First-principles data

formula & space group & case & functional & remark & result \\
\hline
InCr$_3$VTe$_8$ & R3m & - & PBEsol+DMFT & - & largest lasting moment of a d shell in the paramagnet 3.374 μB; largest instantaneous moment of a d shell 3.591 μB \\
Ni3Ag3Sn2 & R-3m & - & HSE06 & doubtful: it includes the strain energy of another functional's geometry & energy of formation -0.03 eV per atom \\
Fe6AlGa & Amm2 & - & PBEsol & - & volume 11.6 Å³ per atom \\
RbAuSe(100) surface & Cmcm & 13.5 Å film & r2SCAN & - & electron affinity 2.32 eV \\